Ga8TeSe7 in P3m1; rVV10; mean atomic volume: 26.5 Å³ per atom
Li₂Ni₃Si in R3̄m; mBEEF; mean atomic volume: 11.9 Å³ per atom